DFT results

Al3 As5 Ga4 P2 (Imm2), 4 GPa; HSEsol; theoretical band gap: 1.91 eV
Se8 Ta1 Zr3 (P3̄m1); r2SCAN+rVV10; density: 6.072 g/cm³; mean distance to the nearest neighbour: 2.669 Å; lattice constant a: 3.719 Å; lattice constant c: 24.80 Å; mean distance from the Zr site to its 6 nearest neighbours: 2.679 Å
As3 Ga4 Sb1 (Cm), under uniaxial strain of -1.5% in the [001] direction; DFT (LDA); energy relative to the unstrained cell: 1.686 meV/atom; uniaxial stress, positive in tension: -1.507 GPa
O12 Sc6 W1 (R3̄), 3 GPa; DFT-r2SCAN; change in volume: -1.594 %
Mo1 Se4 W1 (Amm2); r2SCAN+D3(BJ); energy relative to the P-6m2 order with 0% unlike pairs: -1.294 meV/atom
ZrSiO4 (Cmmm); DFT-PBEsol; static dielectric constant: 27.9 [experiment: ZrSiO4 (tetragonal, I41/amd): static permittivity 12]
Ag1 Ga1 Ti1 (P6₃/mmc); rSCAN; volume: 16.2 Å³ per atom
C₂₃H₁₁F₅Te₂S₂ (P1̄); HSE06+D3(BJ); bulk modulus: 10 GPa